## zinc-blende CdSe in F-43m, +1.5% biaxial strain in the (111) plane, other dimensions held
PBE+D4 results
remark: without LO-TO splitting
ω_max(Γ): 161 cm^-1
experiment: unstrained CdSe (zincblende, F-43m): zone-centre TO phonon = 169 cm⁻¹ (300 K)

## ordered CdS0.125Se0.125Te0.75 in #25
Stillinger-Weber (force field) results
incompressibility: 46 GPa